Formula & Symmetry & Case & Theory & Remark & Result \\
\hline
hydroxylated (-111) face of monoclinic-phase ZrO2 bearing 4.5 bridging OH groups per square nanometer & - & C atom (in C6H6N; bonded to N and 2 C) of the adsorbed product of the step OH* + aniline → NHPh* + H2O, coverage 0.75 per nm² & r2SCAN+rVV10 & the product may have lower forms & C-N bond distance 1.38 Å; bond distance R(C–C) 1.41 Å; z − z(top heavy atom of the adsorbate-free surface) 1.2 Å \\
beta-trisilicon tetranitride & - & defect pair of an Al atom occupying a Si lattice site and a C atom occupying a Si lattice site, charge -1, Cs symmetry & r2SCAN meta-GGA & - & length of the shortest C–N bond at the defect center 1.449 Å; total spin moment m_spin 0 μB \\
adsorbate-free Ru (0001) facet & - & C atom (bonded to N and 2 C) of intact adsorbed aniline, coverage 0.99 per nm² & r2SCAN+rVV10 & - & C-N bond distance 1.41 Å; bond distance R(C–C) 1.43 Å; z − z(top heavy atom of the adsorbate-free surface) 2.1 Å \\
Mo(110) with half a monolayer of O adsorbed at three-fold hollows in a (2×1) pattern & - & C atom (bonded to N and 2 C; one of 2 alike) of intact adsorbed benzotriazole, coverage 0.89 per nm² & r2SCAN+rVV10 & - & C-N bond distance 1.39 Å; d_min(C–C) 1.39 Å; length of the longest carbon–carbon bond 1.41 Å; z − z(top heavy atom of the adsorbate-free surface) 1.9 Å \\
silanol-terminated SiO2 (α-cristobalite, (101) face) with 4.9 single ≡Si–OH sites per nm² & - & C atom (in C8H18MoN2; bonded to N and 3 C; one of 2 alike) of the adsorbed product of the step O-Mo(NtBu)2(NMe2)* + H → O-Mo(NtBu)2* + HNMe2 (earlier: Mo(NtBu)2(NMe2)2 binds at O-H and loses NMe2 as HNMe2), coverage 0.61 per nm² & r2SCAN+rVV10 & the product may have lower forms & C-N bond distance 1.45 Å; d_min(C–C) 1.53 Å; length of the longest carbon–carbon bond 1.54 Å; z − z(top heavy atom of the adsorbate-free surface) 2.5 Å \\
monoclinic HfO2 & P21/c & C on O's site next to N on O's site, charge +1, at a 3-fold site of O, C1 symmetry & r2SCAN meta-GGA & - & C–N bond length at the defect 1.290 Å; total spin moment m_spin 0 μB \\
gaseous (tert-butylimido)tris(diethylamido)niobium (Nb(NtBu)(NEt2)3) & - & C atom (bonded to N and 3 C), isolated molecule & r2SCAN+rVV10 & - & C-N bond distance 1.44 Å; bond distance R(C–C) 1.53 Å \\